According to ωB97M-V//ωB97X-D3(BJ) (ωB97X-V for some structures), the product-side complex of the gas-phase protolysis Co(CH2CHCH2)(CO)3 + HN(CH3)2 = Co(N(CH3)2)(CO)3 + CH3CHCH2 (calculated as a singlet) (remark: not checked against measurements) has a relative enthalpy ΔH at 298 K (isolated reactants taken as zero) of 47.1 kJ/mol.